Computed values

| crystal | symmetry | system | theory | remark | result |
|---|---|---|---|---|---|
| alpha-quartz SiO2 | - | Al dopant on a Si site next to Cu at an interstitial site, charge +1, spin 1/2, about C1 symmetry, nucleus: O with 2 Si at 1.63 to 1.64 Å, 2.62 Å from the atom with the most spin | r2SCAN on HSE06 geometries | - | electric quadrupole interaction constant eQV_zz/h of O-17 -4.67 MHz; integrated spin magnetization in the atom's Voronoi volume 0.018 electrons |
| freestanding 1T-HfSe2 monolayer with one Bi adatom | - | - | dielectric-dependent range-separated hybrid r2SCAN | depends on the cell's size; such values missed their lab check | acceptor level (−1/0) above E_v 1.89 eV; acceptor level (−1/0) below E_c 0.17 eV; (0/-1) charge transition level relative to the vacuum level -4.61 eV |
| h-BN | P63/mmc | interstitial Fe | DD-RSH-CAM | a lower state may be missing; less sure for a partly filled d or f shell; this method missed its lab check | double donor level (+1/+2) above E_v 2.49 eV; double donor level (+1/+2) below E_c 4.24 eV; donor level (0/+1) above E_v 4.97 eV; donor level (0/+1) below E_c 1.76 eV; acceptor level (−1/0) above E_v 6.51 eV; acceptor level (−1/0) below E_c 0.22 eV |
| initially bare Ir(111), after adsorbing 5.2 N per nm² | - | reaction N(g) → N(surface), 0.76 nm² cell | r2SCAN+rVV10 | this method missed its lab check | mean ΔE_rxn from zero up to this coverage -4.99 eV |
| Si-terminated MnP-type RhSi(011) with W substituted for one Rh atom 3.3 Å below the surface | - | indexed with b < a < c | BEEF-vdW on rescaled rev-vdW-DF2 geometries | the same calculation in rev-vdW-DF2 missed its lab check on pure metals | E_f(W_Rh) with respect to solid W and Rh 2.37 eV |
| CH2C(O)CHNCH adsorbate on Cu(111) | - | - | optB88-vdW//rev-vdW-DF2 | the same calculation in rev-vdW-DF2 missed its lab check | E_f (vs. CH4(g), NH3(g), H2O(g), H2(g)) 6.68 eV |
| vacant O site near the boundary between non-crystalline HfO2 and non-crystalline In3GaZn2O8 | - | 2.8 Å into the amorphous In3GaZn2O8 from interface 2, total charge 0, reaction: the O vacancy + H2 → 2 H on its cations | r2SCAN + transition-state theory with a kT/h prefactor | one path at one site in one model; not checked against measurements | log₁₀ of the forward reaction rate (s⁻¹) including zero-point energy at 125 °C 6.4; log₁₀ of the forward reaction rate (s⁻¹) including zero-point energy at 400 °C 9.3; base-10 logarithm of the reverse rate constant (s⁻¹) including zero-point energy at 125 °C -1.1; base-10 logarithm of the reverse rate constant (s⁻¹) including zero-point energy at 400 °C 4.9 |
| amorphous indium zinc oxide with an atomic In:Zn ratio of 1:3 | - | Zn atom (bonded to 3 O and 1 H; to 4 O without the defect; 1.76 Å from the defect) at interstitial H (charge -1; as H on metal; nearest metals Zn at 1.6 Å, Zn at 1.8 Å, In at 2.2 Å, Zn at 2.6 Å and Zn at 3.4 Å) | LAK on r2SCAN geometries | such values missed their lab check; a learned potential made the glass; usually not the lowest form at this charge; includes a lasting rearrangement of the glass | ⁶⁷Zn NMR quadrupolar coupling parameter C_Q 25.2 MHz |
| AgCd | Pm-3m | - | LAK | not checked against measurements; the lattice has imaginary phonons at 295 K in one or more functionals | ρ₀λ product (constant mean free path approximation) 9.13 ×10⁻¹⁶ Ω m² |
| Ar + V system (two neutral atoms in free space) | - | lowest electronic state found, head-on collision, vs. center-of-mass energy | scalar-relativistic CCSD(T) | not checked against measurements | r_min at 1000 eV 0.4762 Å; r_min at 3000 eV 0.3141 Å |
| clean TiN(100) versus NH2/NH-terminated amorphous Si3N4 (4.3 and 4.3 nm⁻², respectively) | - | initial uptake of (benzene)(1,3-cyclohexadiene)ruthenium after the inhibitor bis(dimethylamino)dimethylsilane (100 Pa; a full layer wherever it stays), precursor supplied at 10 Pa | transition-state theory on optB88-vdW//r2SCAN+rVV10 (no better than guessing on published processes) | r2SCAN+rVV10 missed its lab check on sticking probabilities; first steps on ideal surfaces, not a film's selectivity; one patch of a glass that a learned potential made; the limits are for a further step that takes 1 s or no time; the slab has a lower form; this approach missed its lab check on selectivity; uptake on Si3N4 may be too low; uptake on TiN(100) is rough | lower limit of the base-10 logarithm of the rate of uptake on TiN(100) relative to that on Si3N4 at 150 °C -4.0; lower limit of the base-10 logarithm of the rate of uptake on TiN(100) relative to that on Si3N4 at 250 °C -3.4; lower limit of the base-10 logarithm of the rate of uptake on TiN(100) relative to that on Si3N4 at 350 °C 9.5; upper limit of log10 of the uptake rate on TiN(100) over that on Si3N4 at 150 °C 1.4; upper limit of log10 of the uptake rate on TiN(100) over that on Si3N4 at 250 °C 3.7; upper limit of log10 of the uptake rate on TiN(100) over that on Si3N4 at 350 °C 16.9 |
| a-InGaZnO4 (cooling rate 3 K/ps) | - | In atom (bonded to 5 O; 3.39 Å from the defect) at an O vacancy holding one H (charge -1; as H on metal; the missing O was bonded to 3 Ga; nearest metals Ga at 1.9 Å, Ga at 2.4 Å, Ga at 2.5 Å, Ga at 2.7 Å and Zn at 3.4 Å) | LAK on r2SCAN geometries | such values missed their lab check, which had only other elements; a learned potential made the glass; it may ionize in a larger cell; metals trap two of the electrons, and in HSE06 such forms are almost never as stable as charge +1 | indium-115 quadrupolar coupling C_Q -353 MHz |
| bare Ta(110) | - | ordered monolayer of the carboxylic acid C5H10O2 (R-COOH → RCOO* + ½ H2, R = butyl) | optB88-vdW on rev-vdW-DF2 geometries | this kind of calculation missed its lab check; at one density or more, a carboxylate has bent over, and binds through its carbon too | optimal packing density among 3.72, 4.35 and 5.21 (lowest energy per molecule) 4.35 molecules/nm² |
| the gas-phase ligand exchange Pt(MeCp)(CH3)3 + AlH(CH3)2 → PtH(MeCp)(CH3)2 + Al(CH3)3 | - | - | ωB97X-D3(BJ) | - | TS entropy at 298 K and 1 bar relative to separated reactants (singlet pathway, step 2 of 2) -196.5 J/(mol K); zero-point energy contribution to the transition-state enthalpy relative to the separated reactants (singlet pathway, step 2 of 2) 7.3 kJ mol⁻¹ |
| amorphous In-Ga-Zn oxide (In:Ga:Zn = 4:2:3) | - | In atom (bonded to 6 O; 2.98 Å from the defect) at interstitial H (charge -1; as a hydroxyl; nearest metals Ga at 2.4 Å, Zn at 2.5 Å, Ga at 2.8 Å, Ga at 2.9 Å and In at 3.0 Å) | LAK on r2SCAN geometries | such values missed their lab check, which had only other elements; a learned potential made the glass; it may ionize in a larger cell; metals trap two of the electrons, and in HSE06 such forms are almost never as stable as charge +1; includes a lasting rearrangement of the glass | indium-115 quadrupolar coupling C_Q -178 MHz |
| bare Co(0001) surface | - | reaction MoCl5 → MoCl4* + Cl* at a full inhibitor layer of acetic acid (bound by AcOH → C2H3O2* + ½ H2; 6.8 per nm²), lateral cell area: 1.47 nm² | rev-vdW-DF2//r2SCAN+rVV10 | not checked against measurements; from a constrained structure, not a true saddle; the inhibitors move aside, over an unknown barrier | E_TS relative to the separated reactants 0.52 eV |
| surface reaction CHNH_ads → CH_ads + NH_ads at the Hf/N-terminated (100) surface of HfN | - | - | rev-vdW-DF2 | the program warned about an electronic state; a much lower path may exist | length of the breaking C-N bond in the transition state 2.12 Å; abs(ν_imag) at the TS, rigid slab 325 1/cm; total net Bader charge of the adsorbed species in the TS geometry -0.97 e; ZPVE correction to the forward barrier height -0.07 eV |
| HI adsorbed on the Al/Ir-terminated IrAl(110) surface | - | - | detailed balance with unit sticking on rev-vdW-DF2 | this method missed its lab check on binding energies | log10(k_des/s⁻¹) at 200 °C 8.8; log10(k_des/s⁻¹) at 300 °C 9.8; log10(k_des/s⁻¹) at 400 °C 10.5 |
| dissociation of adsorbed MoO2 into adsorbed MoO and O on O-precovered Mo(110) (10.7 O atoms per nm²) | - | simulation cell of 1.12 nm² in the surface plane | rev-vdW-DF2 | this method missed its lab check on clean surfaces' barriers; the layer has a lower arrangement that the search missed; the barrier may be too high, as the path starts above the reactants' lowest state; the saddle has no imaginary mode on a rigid slab; the layer rearranges into a higher form than its reference, and a lower one may exist; the barrier may be too low, as DFT didn't follow the whole path; the clean surface's value is doubtful | TS energy shift, covered minus clean surface, gas-referenced 2.83 eV |
| ordered Hf0.5Zr0.5O2 | Pc, No. 7 | La dopant on a Hf site, polar orthorhombic phase, Hf and Zr in alternate (001) planes, charge +1, spin 1, about C1 symmetry, nucleus: Hf with 7 O at 2.02 to 2.25 Å, 7.2 Å from the atom with the most spin | HSE06 | a lower, rearranged state exists; the defect's images may have set the spin's place | integrated spin magnetization in the atom's Voronoi volume -0.012 electrons; site-projected net spin of s character (PAW sphere) -0.001 electrons; integrated d spin density inside the atomic PAW sphere -0.012 electrons |
| Yb-doped m-Hf0.5Zr0.5O2 (P21/c), 18.8 cat% Yb, with 4.69% compensating O vacancies | - | stress-free, Hf13Zr13Yb6O61 SQS supercell, one configuration | r2SCAN+rVV10 | the monoclinic phase is strongly distorted | mean atomic charge of Yb from Bader analysis 2.21 e; mean atomic charge of Hf from Bader analysis 2.71 e; mean atomic charge of Zr from Bader analysis 2.67 e; mean atomic charge of O from Bader analysis -1.36 e |
| C interstitial at SiO2/4H-SiC interfaces on the two polar faces | - | 4.2 Å into the 4H-SiC from interface 1, the Si face, (0001), of 4H-SiC against SiO2, bonded to 1 C + 2 Si at charge +2, bonded to 1 C + 3 Si at charge -2, Fermi level at the VBM of 4H-SiC, against graphite | r2SCAN | one site in one model; its depth differs with its charge; not checked against measurements | ΔH_f (q = -1) 8.07 eV; ΔH_f (q = -2) 10.84 eV |
| gas-phase reaction SiMe4 + H2S → SiMe3(SH) + CH4 | - | - | transition-state theory on PBE0-D3(BJ) | not checked against measurements; the barrier from the reactants' complex may be much higher | log10(k_obs/s⁻¹) under pseudo-first-order conditions, 100 Pa co-reactant, 200 °C -19.2; log10(k_obs/s⁻¹) under pseudo-first-order conditions, 100 Pa co-reactant, 300 °C -15.2; log10(k_obs/s⁻¹) under pseudo-first-order conditions, 100 Pa co-reactant, 400 °C -12.5 |
| gas-phase abstraction Ru(cymene)(chd) + H → Ru(cyclo[C(CH(CH3)2)CHCHC(CH2)CHCH])(chd) + H2 | - | chd: 1,3-cyclohexadiene, cymene: p-cymene | ωB97M-V//ωB97X-D3(BJ) | this method missed its lab check on transition metals' reaction enthalpies | enthalpy change of the reaction at 298 K -46.3 kJ mol⁻¹; reaction Gibbs free energy (T = 100 °C, p = 1 bar) -53.1 kJ mol⁻¹; reaction Gibbs free energy (T = 200 °C, p = 1 bar) -55.1 kJ mol⁻¹; reaction Gibbs free energy (T = 300 °C, p = 1 bar) -57.2 kJ mol⁻¹; reaction Gibbs free energy (T = 400 °C, p = 1 bar) -59.4 kJ mol⁻¹ |